At the r2SCAN+rVV10 level, Ba6As3O2 (I4/mmm) shows a density of 5.10 g/cm³, a formation energy ΔEcp relative to the most competing phases of 59 meV/atom, a cohesive energy of 4.42 eV per atom and a density of states at the Fermi level of 0.60 per eV per atom. According to DFT-PBEsol, Hf3CN2 (Immm, orthorhombic) has a B0 of 272 GPa.